Computed values

At the HSE06 level, a defect pair of arsenic at the silicon position and a hydrogen interstitial (As_{Si}–H_{i}) in alpha-quartz silicon(IV) oxide (P3221) (charge +1, spin 1/2, about C1 symmetry, nucleus: O with 2 Si at 1.60 to 1.61 Å, 4.13 Å from the atom with the most spin) (remark: this charge is never the stable one) shows an isotropic ¹⁷O hyperfine coupling a of -5.01 MHz, an axial ¹⁷O hyperfine coupling b (A∥ = a + 2b) of -2.35 MHz, a quadrupole coupling eQVzz/h of ¹⁷O of -5.15 MHz, a field-gradient asymmetry η of 0.28, a net spin on the atom (in its Voronoi cell) of 0.013 electrons and a net s spin on the atom (in its PAW sphere) of 0.001 electrons.
At the DD-PBE0 on HSE06 geometries level, Sn on Al's site in α-Al2O3 (R-3c) (charge 0, spin 1/2, about C3 symmetry, nucleus: O with 4 Al at 1.82 to 2.00 Å, 4.21 Å from the atom with the most spin, mean of 3 alike) (remark: this charge is never the stable one) shows an isotropic ¹⁷O hyperfine coupling a of -6.89 MHz, an axial ¹⁷O hyperfine coupling b (A∥ = a + 2b) of -0.88 MHz and a net spin on the atom (in its Voronoi cell) of 0.005 electrons.
At the HSE06 level, a missing germanium atom (v_{Ge}) in rutile germanium oxide (charge -3, spin 1/2, about C1 symmetry, nucleus: O with 2 Ge at 1.91 to 1.92 Å, with the most spin) shows an isotropic ¹⁷O hyperfine coupling a of -51.0 MHz, an axial ¹⁷O hyperfine coupling b (A∥ = a + 2b) of -133 MHz, a quadrupole coupling eQVzz/h of ¹⁷O of -13.5 MHz, a field-gradient asymmetry η of 0.87, a net spin on the atom (in its Voronoi cell) of 0.892 electrons and a net s spin on the atom (in its PAW sphere) of 0.013 electrons.
According to HSE06, a defect pair of tin at the gallium position and a missing gallium atom (Sn_{Ga}–v_{Ga}) in indium gallium zinc oxide (P2/m) (Ga and Zn ordered in rows, charge -1, spin 1/2, about C1 symmetry, nucleus: O with 3 In at 2.09 to 2.11 Å, 3.17 Å from the atom with the most spin) (remark: this charge is never the stable one) has an isotropic ¹⁷O hyperfine coupling a of -5.39 MHz, an axial ¹⁷O hyperfine coupling b (A∥ = a + 2b) of -4.52 MHz, a quadrupole coupling eQVzz/h of ¹⁷O of 3.21 MHz, a field-gradient asymmetry η of 0.09, a net spin on the atom (in its Voronoi cell) of 0.025 electrons and a net s spin on the atom (in its PAW sphere) of 0.001 electrons.
According to r2SCAN on HSE06 geometries, a defect pair of nitrogen at the oxygen position and the zinc self-interstitial (N_{O}–Zn_{i}) in B4 zinc monoxide (charge +2, spin 1/2, about C1 symmetry, nucleus: O with 4 Zn at 1.94 to 1.99 Å, 3.18 Å from the atom with the most spin) (remark: in a test radical the isotropic part was over 25% off the all-electron value) has an isotropic ¹⁷O hyperfine coupling a of -10.9 MHz and an axial ¹⁷O hyperfine coupling b (A∥ = a + 2b) of -9.43 MHz.
According to r2SCAN on HSE06 geometries, a defect pair of carbon at the oxygen position and a missing oxygen atom (C_{O}–v_{O}) in hafnium zirconate (Pc) (polar orthorhombic phase, Hf and Zr in alternate (001) planes, charge +1, spin 1/2, on the O site with 2 Hf and 2 Zr at a mean 2.19 Å and the O site with 2 Hf and 2 Zr at a mean 2.19 Å, about C1 symmetry, nucleus: O with 2 Hf at 2.06 to 2.12 Å and 1 Zr at 2.11 Å, 2.83 Å from the atom with the most spin) (remark: this charge is never the stable one; in a test radical the isotropic part was over 25% off the all-electron value) has an isotropic ¹⁷O hyperfine coupling a of -9.39 MHz and an axial ¹⁷O hyperfine coupling b (A∥ = a + 2b) of -4.63 MHz.
At the DD-PBE0 on HSE06 geometries level, Fe on Ti's site in anatase TiO2 (I41/amd) (charge +2, spin 2, about Cs symmetry, nucleus: O with 1 Fe at 1.90 Å and 2 Ti at 2.16 to 2.33 Å, 1.9 Å from the atom with the most spin) (remark: a lower, rearranged state exists) shows an isotropic ¹⁷O hyperfine coupling a of -13.9 MHz, an axial ¹⁷O hyperfine coupling b (A∥ = a + 2b) of -30.1 MHz, a quadrupole coupling eQVzz/h of ¹⁷O of -11.4 MHz and a net spin on the atom (in its Voronoi cell) of 0.838 electrons.
At the HSE06 level, tungsten at the hafnium position (W_{Hf}) in monoclinic hafnium dioxide (P21/c) (charge -2, spin 1, about C1 symmetry, nucleus: O with 2 Hf at 2.00 to 2.09 Å and 1 W at 2.03 Å, 2.03 Å from the atom with the most spin) (remark: this charge is never the stable one) shows an isotropic ¹⁷O hyperfine coupling a of 3.12 MHz, an axial ¹⁷O hyperfine coupling b (A∥ = a + 2b) of 2.35 MHz, a quadrupole coupling eQVzz/h of ¹⁷O of -2.42 MHz, a field-gradient asymmetry η of 0.69, a net spin on the atom (in its Voronoi cell) of 0.080 electrons and a net s spin on the atom (in its PAW sphere) of -0.001 electrons.
At the HSE06 level, a missing oxygen atom (v_{O}) in tetragonal rutile tin(IV) oxide (charge +1, spin 1/2, about C2v symmetry, nucleus: O with 3 Sn at 2.05 to 2.12 Å, 2.05 Å from the atom with the most spin) shows an isotropic ¹⁷O hyperfine coupling a of -116 MHz, an axial ¹⁷O hyperfine coupling b (A∥ = a + 2b) of -10.8 MHz, a quadrupole coupling eQVzz/h of ¹⁷O of 7.81 MHz, a field-gradient asymmetry η of 0.05, a net spin on the atom (in its Voronoi cell) of 0.081 electrons and a net s spin on the atom (in its PAW sphere) of 0.013 electrons.
At the r2SCAN on HSE06 geometries level, lithium at the indium position (Li_{In}) in cubic indium sesquioxide (charge -1, spin 1/2, on the In site with 6 O at a mean 2.19 Å, about C1 symmetry, nucleus: O with 3 In at 2.17 to 2.28 Å, with the most spin) (remark: this charge is never the stable one; in a test radical the isotropic part was over 25% off the all-electron value) shows an isotropic ¹⁷O hyperfine coupling a of -90.9 MHz and an axial ¹⁷O hyperfine coupling b (A∥ = a + 2b) of -113 MHz.
At the r2SCAN on HSE06 geometries level, a defect pair of a missing hafnium atom and a missing oxygen atom (v_{Hf}–v_{O}) in zircon-type hafnium(IV) silicate (charge -3, spin 1/2, about Cs symmetry, nucleus: O with 1 Si at 1.63 Å and 2 Hf at 2.12 to 2.29 Å, 3.31 Å from the atom with the most spin, mean of 2 alike) (remark: in a test radical the isotropic part was over 25% off the all-electron value) shows an isotropic ¹⁷O hyperfine coupling a of -3.49 MHz and an axial ¹⁷O hyperfine coupling b (A∥ = a + 2b) of -1.46 MHz.